DFT results

Formula & Space group & System & Functional & Remark & Result \\
\hline
Al$_2$As$_3$In & Cc, No. 9 & tin on the indium site, growth conditions most conducive to defect formation & r²SCAN+rVV10 with HSE06 band edges & - & formation energy with Fermi level at valence band top (charge +1) -0.74 eV; formation energy with Fermi level at valence band top (charge 0) 0.98 eV; formation energy with Fermi level at valence band top (charge -1) 2.92 eV \\
Al$_2$B$_2$BaO$_7$ & R32, No. 155 & gadolinium on the barium site & HSE06 & 4f levels left out & transition level above valence band (+1/0) 5.42 eV; transition level below conduction band (+1/0) 0.96 eV; transition level above valence band (0/-1) 5.82 eV; transition level below conduction band (0/-1) 0.56 eV \\